H–Si(100)(2×1) with one Si–H bond per dimer atom, band of the scissor of CH2 bonded to C and Si (one mode per cell) at the reacting site after the step Si-H* + Si(nPr)Cl3 → Si-Si(nPr)Cl2* + HCl, 1.2 nm² cell; PBEsol (remark: not checked against measurements; the product may have lower forms); infrared intensity (per cell, field normal to the surface) 1.0 km/mol
β-Si3N4(0001) with 6.0 NH2 and 6.0 NH per nm², band of the scissor of NH2 bonded to Hf and Si (mixed with the scissor of NH2 bonded to Hf; scissor of NH2 bonded to Si; 2 modes per cell) at the reacting site after the step N-HfCl(NH2)2* + NH3 → N-Hf(NH2)3* + HCl (earlier: HfCl4 binds at N-H and loses Cl as HCl, then NH3 replaces the grafted group's Cl with NH2, releasing HCl (twice)), 1.5 nm² cell; r2SCAN+rVV10 (remark: not checked against measurements; the product may have lower forms); infrared intensity (per cell, field normal to the surface) 0.4 km/mol
a-SiO2 terminated by OH at an areal density of 4.1 nm⁻², band of the bend of OH bonded to Si (the highest in wavenumber of 3 such; one mode per cell) at the reacting site before the step O-H* + SiH3(NiPr2) → O-SiH3* + HNiPr2, 1.5 nm² cell; r2SCAN+rVV10 (remark: not checked against measurements; one small patch, and a learned potential made the glass); infrared intensity (per cell, field normal to the surface) 12 km/mol
bare (110)-oriented W, band of the rock of CH2 bonded to C and Ru (mixed with the rock of CH3 bonded to C; C-C stretch of CH3 bonded to C; the higher in wavenumber of 2 such; one mode per cell) at the reacting site after the step Ru(dmbd)(CO)3 → Ru(dmbd)(CO)2* + CO* (dmbd = 2,3-dimethylbutadiene), 1.1 nm² cell; rev-vdW-DF2 (remark: not checked against measurements; the product may have lower forms); infrared intensity (per cell, field normal to the surface) 0.2 km/mol